DFT results

Q: What does r²SCAN give for bulk BAs (F-43m) in which Mg substitutes for 3.12% of the B (N_Mg = 1.1×10²¹ cm⁻³) (ordered array of charge-neutral dopants, undoped r2SCAN cell parameters, dopant point group -43m) (remark: not checked against measurements)?
A: The mean nearest-neighbour distance of magnesium is 2.343 angstrom, the displacement of the Mg atom from its ideal lattice site is 0.00 angstrom and the average nearest-neighbor distance of the replaced atom in the undoped crystal is 2.072 angstrom.

Task: estimate the r²SCAN result for Mg-substituted InSb (F-43m, 3.12% Mg occupancy on the In site, 4.5×10²⁰ cm⁻³) (neutral dopants periodically arranged on sites of -43m symmetry, undoped lattice constants from r2SCAN+rVV10) (remark: not checked against measurements).
Answer: mean nearest-neighbour distance of magnesium 2.781 angstrom, displacement of the Mg atom from its ideal lattice site 0.00 angstrom and average nearest-neighbor distance of the replaced atom in the undoped crystal 2.824 angstrom